r2SCAN meta-GGA gives CoAl [#221] (uniaxial tension along [111] superimposed on a constant hydrostatic pressure of 8 GPa, other stress components relaxed, stress and strain relative to the hydrostatic state) (remark: run without spin, though a magnetic state lies lower at the highest stress) an enthalpy per atom at 30% tensile strain relative to zero strain of 562.1 meV per atom and an enthalpy per atom at 32.5% tensile strain relative to zero strain of 619.2 meV per atom.